Simulation summary

trigonal Ga$_3$AlN$_3$Sb in P3m1 by vdW-DF-C09 → calculated bandgap 0.0 eV
HfTi7Si7Ge in Pm, +3% biaxial strain in the (001) plane by r2SCAN → largest Ge–ligand distance in the first coordination shell 2.850 Å, ε$_⊥$ (normal to the (001) plane) -1.540 %
anatase (titanium(IV) oxide) by PBEsol → min. optical phonon freq. at Γ (imag. as negative) 138.8 1/cm
hexagonal Ru$_9$Rh in P$\bar{6}$m2 by PBEsol → enthalpy of formation 0.0 eV/atom
NbP in Fm-3m by PBEsol → density 6.505 g/cm3, mean distance to the closest neighbouring atom 2.510 Å, length of lattice vector a 5.020 Å, closest interatomic contact involving niobium 2.510 Å [measured: NbP (β, I41md): density = 6.48 g/cm³]
t-hafnium(IV) oxide, +1.6% biaxial strain in the (001) plane by PBEsol → static dielectric constant κ 163 [measured: unstrained HfO2 (phase not stated): static permittivity = 25 (298 K)]
Bi4GeTe7 in P-3m1 by r2SCAN+rVV10 → V/N 34 Å³/atom
trigonal AuBiS$_2$ in P3m1 by SCAN → D(E) averaged from about 0.2 eV below to about 0.2 eV above E$_F$ 0.247 states/eV per atom, Fermi velocity averaged over the Fermi surface 5.287 10⁵ m/s
tetragonal copper zinc tin selenide (Cu$_2$ZnSnSe$_4$) in I$\bar{4}$2m by PBEsol → length of lattice vector a 5.665 Å, lattice parameter c 11.32 Å, density 5.731 g/cm3, mean distance to the closest neighbouring atom 2.420 Å, shortest Sn–neighbor distance in the first coordination shell 2.592 Å, largest Sn–ligand distance in the first coordination shell 2.592 Å [measured: a = 5.688, c = 11.341 Å (stannite, 300 K), density = 5.67 g/cm³ (stannite, 298 K)]
trigonal FeMnNi in P3m1 by PBEsol → V/N 10 Å³/atom
monoclinic Ta$_3$VSe$_{10}$ in Cm, +2% biaxial strain in the (001) plane by rSCAN → calculated bandgap 0.0 eV
orthorhombic RuCo$_2$IrSi$_8$ in Pmmm, at 12 GPa by PBE → D(E) averaged from about 0.4 eV below to about 0.4 eV above E$_F$ 0.333 states/eV per atom